DFT results

Q: What does scalar-relativistic ωB97M-V give for an isolated neutral K–I atom pair (classical trajectories on the repulsive branch of the lowest potential curve found, at the stated c.m. energy) (remark: not checked against measurements)?
A: The σ_m at 100 eV is 5.13 Å², the σ_m at 300 eV is 2.97 Å², the σ_m at 1000 eV is 1.46 Å² and the σ_m at 3000 eV is 0.712 Å².

Q: What does scalar-relativistic LDA give for an isolated pair of neutral As and Ag atoms (lowest electronic state found, classical scattering by the repulsive part of the potential, by centre-of-mass energy) (remark: not checked against measurements)?
A: The σ_m at 100 eV is 4.42 Å², the σ_m at 300 eV is 2.89 Å², the σ_m at 1000 eV is 1.59 Å² and the σ_m at 3000 eV is 0.839 Å².

Task: estimate the scalar-relativistic PBE0 result for an isolated neutral Sc–Nb atom pair (classical trajectories on the repulsive branch of the lowest potential curve found, at the stated c.m. energy) (remark: not checked against measurements).
Answer: σ_m at 100 eV 3.89 Å², σ_m at 300 eV 2.43 Å², σ_m at 1000 eV 1.31 Å² and σ_m at 3000 eV 0.642 Å²

Q: What does scalar-relativistic r2SCAN give for an isolated neutral F–Hf atom pair (classical trajectories on the repulsive branch of the lowest potential curve found, at the stated c.m. energy) (remark: not checked against measurements)?
A: The σ_m at 100 eV is 2.89 Å², the σ_m at 300 eV is 1.79 Å², the σ_m at 1000 eV is 0.956 Å² and the σ_m at 3000 eV is 0.472 Å².

Q: What does scalar-relativistic PBE0 give for an isolated pair of neutral Cl and Au atoms (lowest electronic state found, classical scattering by the repulsive part of the potential, by centre-of-mass energy) (remark: not checked against measurements)?
A: The σ_m at 100 eV is 4.16 Å², the σ_m at 300 eV is 2.64 Å², the σ_m at 1000 eV is 1.46 Å² and the σ_m at 3000 eV is 0.747 Å².

Task: estimate the scalar-relativistic PBE0 result for an isolated pair of neutral Li and I atoms (lowest electronic state found, classical scattering by the repulsive part of the potential, by centre-of-mass energy) (remark: not checked against measurements).
Answer: σ_m at 100 eV 2.35 Å², σ_m at 300 eV 1.23 Å², σ_m at 1000 eV 0.512 Å² and σ_m at 3000 eV 0.203 Å²

Q: What does scalar-relativistic MP2 give for an isolated neutral As–La atom pair (classical trajectories on the repulsive branch of the lowest potential curve found, at the stated c.m. energy) (remark: not checked against measurements)?
A: The σ_m at 100 eV is 5.25 Å², the σ_m at 300 eV is 3.23 Å², the σ_m at 1000 eV is 1.76 Å² and the σ_m at 3000 eV is 0.924 Å².

Task: estimate the scalar-relativistic ωB97M-V result for an isolated neutral P–Sb atom pair (classical trajectories on the repulsive branch of the lowest potential curve found, at the stated c.m. energy) (remark: not checked against measurements).
Answer: σ_m at 100 eV 4.17 Å², σ_m at 300 eV 2.48 Å² and σ_m at 1000 eV 1.29 Å²